[r2SCAN+rVV10] barium yttrium sulfide (BaY₂S₄) (Pnma) (remark: without LO-TO splitting): highest-frequency Γ mode without LO–TO splitting = 336 cm-1
[r2SCAN+U] Sr2CrSbO6 (I4/m) (remark: without LO-TO splitting): highest-frequency Γ mode without LO–TO splitting = 795 cm-1
[HSE06 with spin–orbit coupling] β-NaVO3 (Pnma), holes (remark: The holes are so heavy that they may hop rather than move in bands, which the calculation assumes): maximum PF/τ at 300 K = 21 ×10¹⁰ W/(m K² s), maximum PF/τ at 600 K = 23 ×10¹⁰ W/(m K² s), maximum PF/τ at 900 K = 24 ×10¹⁰ W/(m K² s)
[DFT-r2SCAN] Ca₃Al₂Se₆O₁₈ (R3̄c), at 600 K: cubic-to-harmonic force ratio in percent at classical thermal displacements = 21, 100 × τ_4ph⁻¹/τ_total⁻¹ for heat-carrying modes = 7, coherence contribution to lattice thermal conductivity in percent = 32
[r2SCAN+rVV10 and r2SCAN] TbKGeS₄ (P2₁) (remark: signs depend on the cell's orientation): piezoelectric constant e34 = -0.06 C/m2, piezoelectric constant e36 = 0.03 C/m2
[DFT-r2SCAN] calcium yttrium sulfide (CaY₄S₇) (Cm): largest component of the Pockels tensor = 4.33 pm/V, (n³r)_max = 61.2 pm/V, maximum electro-optic figure of merit n³r/ε (ε along the field) = 1.86 pm/V
[DFT-r2SCAN] Nd₄Na₅Si₄O₁₆F (I4̄): largest component of the Pockels tensor = 0.35 pm/V, (n³r)_max = 1.83 pm/V, maximum electro-optic figure of merit n³r/ε (ε along the field) = 0.13 pm/V
[DFT-r2SCAN] Y3As2S (Immm): ħω_ph at 50% of cumulative ρ(77 K) = 18 meV
[DFT-r2SCAN] lanthanum copper oxide (La₄CuO₇) (C2/m): rms atomic displacement of lanthanum per Cartesian direction at 0 K = 0.033 Å, rms atomic displacement of copper per Cartesian direction at 0 K = 0.040 Å, rms atomic displacement of oxygen per Cartesian direction at 0 K = 0.060 Å
[DFT-r2SCAN] Zn₈Se₇S (F4̄3m): optical permittivity ε_opt = 6.28, phonon contribution to the static permittivity = 3.10, n = 2.51, optical birefringence = 0.000, reflectivity below the band gap = 0.185, α_e = 54.4 Å³ per formula unit
[r2SCAN with spin–orbit coupling] Sr2MgBi2 (Cmc21) (remark: The undoped crystal's own electrons and holes change the coefficient by 10 μV/K or more up to 10¹⁸ per cm³ at 600 K and up to 10¹⁹ at 900 K, and the second set's often at heavier doping and lower temperature too. Those values hang on the gap, and on giving electrons and holes the same relaxation time. r2SCAN usually makes a gap too narrow. HSE06 gives these bands a gap of 0.47 eV): σ_cc/τ at zero doping and T = 300 K = 3e-05 ×10¹⁸ per Ω m s, σ_cc/τ at zero doping and T = 600 K = 0.016 ×10¹⁸ per Ω m s, σ_cc/τ at zero doping and T = 900 K = 0.16 ×10¹⁸ per Ω m s
[r2SCAN+rVV10] cesium cadmium bromide (Cs₃CdBr₅) (I4/mcm): rms displacement of Cs along c at 298 K = 0.201 Å, √⟨u_⊥c²⟩ of Cs at 298 K = 0.172 Å, rms displacement of Cd along c at 298 K = 0.145 Å, √⟨u_⊥c²⟩ of Cd at 298 K = 0.185 Å, rms displacement of Br along c at 298 K = 0.201 Å, √⟨u_⊥c²⟩ of Br at 298 K = 0.197 Å
[HSE06 with spin–orbit coupling] Aurivillius-phase Nb₂Bi₂BaO₉, holes: thermopower at 900 K for a doping level of 1e+18 cm⁻³ = 769 μV/K, thermopower at 900 K for a doping level of 1e+19 cm⁻³ = 571 μV/K, thermopower at 900 K for a doping level of 1e+20 cm⁻³ = 373 μV/K, thermopower at 900 K for a doping level of 1e+21 cm⁻³ = 183 μV/K
[DFT-r2SCAN] shirokshinite (Mg₂NaKSi₄O₁₀F₂), at 600 K: intragrain lattice thermal conductivity along a for a grain size of 100 nm = 5.5 W m-1 K-1, κ_L along b in a single 100 nm grain = 5.7 W m-1 K-1, intragrain lattice thermal conductivity along c for a grain size of 100 nm = 0.86 W m-1 K-1
[r2SCAN with spin–orbit coupling] Mg3Ti2O7 (Cmc21), electrons: thermopower at 900 K for a doping level of 1e+18 cm⁻³ = -839 μV/K, thermopower at 900 K for a doping level of 1e+19 cm⁻³ = -641 μV/K, thermopower at 900 K for a doping level of 1e+20 cm⁻³ = -443 μV/K, thermopower at 900 K for a doping level of 1e+21 cm⁻³ = -248 μV/K
[DFT-r2SCAN] lithium tantalum niobium oxide (Li₄Ta₃NbO₁₂) (R3), O 1s photoelectron line, reference: IrO2, in space group 136: BE relative to the VBM = 527.64 eV, XPS chemical shift = -2.36 eV, initial-state contribution to the core-level shift = -3.86 eV, core-hole screening contribution to the binding energy shift = 1.50 eV